r2SCAN meta-GGA predicts that the (100) surface of Ti4VIr3 [I4/mmm] (8.7 Å film) has a nearest-neighbor distance averaged over all atoms of 2.586 Å, a film thickness (nucleus to nucleus) of 6.788 Å and a shortest interatomic distance of 2.499 Å. AM05 predicts that Cd substituting for Mg in BaCaMgAu2 [I-4m2] (1 in 5) has a DOS within ~0.4 eV of EF of 0.620 states/eV per atom.